Simulation summary

Ir/2-layer AlP/GaP(110) stack
functional: PBEsol
base-10 logarithm of the density of mid-gap states: 13.40 per eV and cm²
work of separation: 2.27 J/m^2

rhodium on (110)-oriented GaP capped with 3 atomic layers of silicon
functional: PBEsol
base-10 logarithm of the density of mid-gap states: 13.26 per eV and cm²
work of separation: 2.81 J/m^2

GaP(110) surface with an overlayer of silver
functional: PBEsol
base-10 logarithm of the density of mid-gap states: 14.53 per eV and cm²
work of separation: 1.68 J/m^2
pinning parameter S: 0.083

Pt on 2-plane ZnS on Ge(110)
functional: PBEsol
base-10 logarithm of the density of mid-gap states: 13.63 per eV and cm²
work of separation: 1.00 J/m^2

Ag/3-layer BeTe/GaP(110) stack
functional: PBEsol
base-10 logarithm of the density of mid-gap states: 12.95 per eV and cm²
work of separation: 1.08 J/m^2

Pt on 3-plane ZnSe on Ge(110)
functional: PBEsol
base-10 logarithm of the density of mid-gap states: 13.36 per eV and cm²
work of separation: 0.930 J/m^2

gold on (110)-oriented GaAs capped with 3 atomic layers of silicon
functional: PBEsol
base-10 logarithm of the density of mid-gap states: 13.71 per eV and cm²
work of separation: 2.50 J/m^2

Ag/3-layer MgS/GaP(110) stack
functional: PBEsol
base-10 logarithm of the density of mid-gap states: 12.41 per eV and cm²
work of separation: 1.23 J/m^2

silver contact on hydrogen-passivated InP(110)
functional: PBEsol
base-10 logarithm of the density of mid-gap states: 13.97 per eV and cm²
work of separation: 0.713 J/m^2

La on GaP(110)
functional: PBEsol
base-10 logarithm of the density of mid-gap states: 14.32 per eV and cm²
work of separation: 3.10 J/m^2

Ir–Si(110) contact with 2 ML of AlP inserted at the interface
functional: LDA
base-10 logarithm of the density of mid-gap states: 13.63 per eV and cm²
work of separation: 2.27 J/m^2
pinning parameter S: 0.064

Zn/H/2-layer Si/GaP(110)
functional: PBEsol
base-10 logarithm of the density of mid-gap states: 13.26 per eV and cm²
work of separation: 0.232 J/m^2

Al–Si(110) contact with 3 ML of AlP inserted at the interface
functional: PBEsol
base-10 logarithm of the density of mid-gap states: 13.23 per eV and cm²
work of separation: 2.07 J/m^2

Au/1-layer MgS/InP(110) stack
functional: PBEsol
base-10 logarithm of the density of mid-gap states: 13.57 per eV and cm²